Computed values

monoclinic ZrTiPd₂Si₄ (zirconium titanium palladium silicide) (Pm), biaxial ε∥ = -2%, (100) plane | r²SCAN | longest Ti–X distance (X = first-shell neighbor): 2.686 Å | out-of-plane strain normal to (100): 2.324 %
hexagonal GeSiO₄ (P6₃), under uniaxial strain of +3% in the [0001] direction, other dimensions fixed | rigid-ion Morse (force field) (remark: doubtful) | total energy per atom referenced to zero strain: 10.66 meV/atom | uniaxial stress σ (positive in tension): 5.949 GPa
Sn2BiTaO6 (R-3) | vdW-DF-cx | ΔEf: -1.97 eV/atom
tetragonal intermetallic CoAgCu₂ (P4/mmm), pressurized to 2.5 GPa | DFT-LDA | volume per atom: 11.9 A^3/atom
tetragonal Sr₃HfZrO₇ (strontium hafnium zirconium oxide) (I4mm) | GGA-PBEsol | hole effective mass mh* harmonically averaged over directions: 1.367 mₑ
orthorhombic Co₃Ni₅B₄ (cobalt nickel boride) (Amm2) | PET-OMat-S (machine-learned potential) | ΔEf: -0.26 eV/atom
rhombohedral LaBiAl₂O₆ (lanthanum bismuth aluminum oxide) (R32) | GGA-PBE | effective mass of electrons: 0.31 mₑ
tetragonal InGa₂N₃ (indium gallium nitride) (I4̄m2), biaxial ε∥ = -2%, (001) plane | GGA-PBEsol | volume per atom: 12.4 A^3/atom
tetragonal intermetallic RuFe₂Pd (P4/mmm), biaxial ε∥ = -1.5%, (100) plane | GGA-PBEsol (remark: not the ground state) | electronic DOS in a window of about ±0.2 eV centered on the Fermi energy: 1.614 states/eV per atom | spin polarization near EF: -25.57 % | largest on-site spin moment: 2.754 μB | total energy per atom referenced to zero strain: 1.221 meV/atom | mean biaxial stress (tension positive): -0.777 GPa
monoclinic Ga₂AlAs₃ (gallium aluminum arsenide) (Cc) | PET-OMat-S (machine-learned potential) | volume per atom: 23.7 A^3/atom
tetragonal In (I4/mmm), biaxial ε∥ = +3.6%, (001) plane | DFT-LDA | electronic DOS in a window of about ±0.2 eV centered on the Fermi energy: 0.505 states/eV per atom | mean Fermi speed: 13.48 10⁵ m/s
Li2MnF5 (C2/c), -1% uniaxial strain along [010] | PBEsol+U (remark: not the ground state) | largest on-site spin moment: 3.692 μB
tetragonal La₂RuAlO₆ (lanthanum ruthenium aluminum oxide) (P4/mmm) | GGA-PBE (remark: doubtful: it includes the strain energy of another functional's geometry) | ΔEf: -2.77 eV/atom
rhombohedral In₂Ga₃As₃Bi₂ (R3m) | DFT-LDA | volume per atom: 27.5 A^3/atom
tetragonal CaAg₂GeO₄ (I4̄2m) | MACE-MPA-0 (machine-learned potential) | lowest zone-centre optic mode frequency (negative when imaginary): 30.94 cm^-1
cubic BaTiO3 (Pm-3m), at 6 GPa | GGA-PBE | cell length a: 3.987 Å | crystallographic density Dx: 6.109 g cm⁻³ | average nearest-neighbor distance ⟨dNN⟩: 2.159 Å | minimum first-shell distance around Ba: 2.819 Å | longest Ba–X distance (X = first-shell neighbor): 2.819 Å | relative change in volume ΔV/V0: -3.376 % [measured: BaTiO3 (E2_1 (perovskite type), Pm-3m) at ambient pressure: a = 3.98 Å (listed as cubic, diffraction); BaTiO3 (cubic perovskite, Pm-3m) at ambient pressure: density 6 g/cm³]